Calculated properties

hybrid DFT (HSE06) predicts that Cs2CuMoCl6 (Fm-3m) has a net magnetic moment of 0.00 μB/atom. r2SCAN+rVV10 predicts that HfHCl (R-3m) has a net magnetic moment of 0.00 μB/atom. r2SCAN+U predicts that monoclinic WO2 has a net magnetic moment of 0.00 μB/atom. r2SCAN+rVV10 gives vacancy-ordered double perovskite Rb2ZrCl6 a net magnetic moment of 0.00 μB/atom. DFT (r2SCAN) predicts that hcp Ga has a net magnetic moment of 0.00 μB/atom. DFT (r2SCAN) gives ReIr3B2 (I4/mmm) a net magnetic moment of 0.00 μB/atom. DFT (r2SCAN) predicts that Ca2MgWO6 (P21/c) has a net magnetic moment of 0.00 μB/atom. DFT (r2SCAN) predicts that Na6MgCH4Cl8 (F-43m) has a net magnetic moment of 0.00 μB/atom. r2SCAN+rVV10 gives CaBiI (Cmcm) a net magnetic moment of 0.00 μB/atom. r2SCAN+rVV10 gives K2Zn2TeS4 (C2/m) a net magnetic moment of 0.00 μB/atom. DFT (r2SCAN) gives Ba2Ag3Cd (Imm2) a net magnetic moment of 0.00 μB/atom. r2SCAN+rVV10 gives SrMg5Sb4 (P-3m1) a net magnetic moment of 0.00 μB/atom. r2SCAN+rVV10 predicts that PdPt3S4 (P42/m) has a net magnetic moment of 0.00 μB/atom. hybrid DFT (HSE06) gives MgSb2O6 (P-31m) a net magnetic moment of 0.00 μB/atom. r2SCAN+rVV10 predicts that AgBiSn3Te5 (R3m) has a net magnetic moment of 0.00 μB/atom. DFT (r2SCAN) gives BaB2O4 (C2/c) a net magnetic moment of 0.00 μB/atom. DFT (r2SCAN) gives CaMgHg (Pnma) a net magnetic moment of 0.00 μB/atom. r2SCAN+rVV10 gives BaCdBi (P-6m2) (remark: the magnetic order is undecided) a net magnetic moment of 0.15 μB/atom. DFT (r2SCAN) predicts that Li2NiAl3 (P-3m1) has a net magnetic moment of 0.00 μB/atom. DFT (r2SCAN) gives Pb2MgTeO6 (R-3) a net magnetic moment of 0.00 μB/atom. DFT (r2SCAN) predicts that K2NaNbO4 (Amm2) has a net magnetic moment of 0.00 μB/atom. DFT (PBEsol) predicts that Mg5InGa (P4/mmm) has a net magnetic moment of 0.00 μB/atom. r2SCAN+rVV10 gives Li2Ga2TeSe3 (C2) a net magnetic moment of 0.00 μB/atom. rev-vdW-DF2 predicts that OF2 (Pnma) has a net magnetic moment of 0.00 μB/atom.